First-principles data

| formula | method | log10 k_fwd (s⁻¹) at 200 °C | log10 k_fwd (s⁻¹) at 300 °C | log10 k_fwd (s⁻¹) at 400 °C | log10 kb (s⁻¹ per site, unit coverages) at 300 °C |
|---|---|---|---|---|---|
| Al–ligand bond cleavage in adsorbed Al(N(CH3)2)3Cl yielding surface-bound Al(N(CH3)2)2Cl and N(CH3)2 fragments on Al-terminated RuAl(100) | harmonic transition-state theory on RPBE//rev-vdW-DF2 | 6.8 | 7.9 | 8.6 | 3.4 |